crystal; space group; case; expt.; theory; remark; result
Mg2IrGa3; Cmcm; (111) surface; -; DFT (r2SCAN); -; surface formation energy 0.8 J m⁻²
rock salt cerium monotelluride; -; -; formation enthalpy = -336 kJ/mol (calorimetry); r²SCAN+rVV10; -; formation energy from the elements -1.7 eV atom⁻¹
NaCu2NbS4; Pc, #7; nonmagnetic calculation; -; DFT (r2SCAN); -; "D_calc 3.26 g/cm3; energy of cohesion 4.30 eV atom⁻¹"
AuO; C2/m, #12; interstitial S atom; -; the study of a defect (r²SCAN+rVV10, against HSE06's band edges); -; "defect formation energy (DFE) with E_F at the center of the band gap, under defect-favoring growth conditions 5.58 eV; ΔE_f of the interstitial (E_F at mid-gap, μ of the pure element) 1.08 eV"
ScSb3Te6; R-3m, #166; (0001) slab; -; r²SCAN+rVV10; -; surface formation energy 0.1 J m⁻²
Y2InGe2; P4/mbm, #127; (100) slab; -; DFT (r2SCAN); -; E_vac − E_F 3.8 eV
Sr4In2N; I41/amd, #141; (101) slab; -; DFT (r2SCAN); -; E_vac − E_F 2.4 eV
CdZnTe2; I-42d, #122; Sn on the Te site; -; r²SCAN+rVV10, against HSE06's band edges; -; "donor ionisation energy (E_C − E_D) 1.38 eV; acceptor ionisation energy (E_A − E_V) 0.83 eV; depth of the deepest CTL from the closest band edge 0.83 eV"
AsSe2; C2/m; -; -; r²SCAN+rVV10; -; volume per atom 25 Å³ per atom
BaGeN2; Cmce; no spin; -; r²SCAN+rVV10; -; "D_calc 6.01 g/cm3; energy of cohesion 4.71 eV atom⁻¹"
Ca12OsV7O32; P1; -; -; DFT (r2SCAN); the magnetic order is undecided; "largest site-resolved magnetic moment 0.39 μB; magnetic polarization J 0.02 T; lowest energy among non-FM spin configurations, referenced to FM 0.0 meV per magnetic atom"
ScInSe3; R3m, #160; -; -; r²SCAN+rVV10; -; volume per atom 26 Å³ per atom
C12N2F10; C2/c, #15; -; -; r²SCAN+rVV10; -; "D_calc 2.26 g/cm3; energy relative to competing phases 383 meV atom⁻¹; energy of cohesion 5.31 eV atom⁻¹"
Ti6Co7; R-3m, #166; -; -; r²SCAN, with faces that a learned potential relaxed and DFT didn't; -; 5 nm particle formation energy from slabs optimized with a machine learning potential rather than DFT 0.041 eV atom⁻¹
SrTh2As3; Immm, #71; -; -; r²SCAN+rVV10; -; "D_calc 7.66 g/cm3; energy relative to competing phases 10 meV atom⁻¹; energy of cohesion 5.57 eV atom⁻¹; D(E_F) 0.36 per eV per atom"
Sc3N2; C2/m; -; -; DFT (r2SCAN); -; volume per atom 14 Å³ per atom